formula & symmetry & functional & electronic permittivity by r2SCAN \\
\hline
Te2SO7 & No. 31 & r2SCAN & 3.72 \\
Si3B4O12 & R3 & r2SCAN & 1.54 \\
ordered Rb0.5Na0.5Cu3S2 & No. 63 & r2SCAN & 7.60 \\
KSrVO4 (potassium strontium orthovanadate) & No. 62 & r2SCAN & 3.17 \\
Sr2GaTaO6 (strontium gallium tantalate) & No. 12 & r2SCAN & 4.17 \\
KSbB2O6 & Cc & r2SCAN & 2.81 \\
kalicinite (potassium hydrogen carbonate) & - & r2SCAN & 2.24 \\
LuBiO3 & No. 62 & r2SCAN & 5.33 \\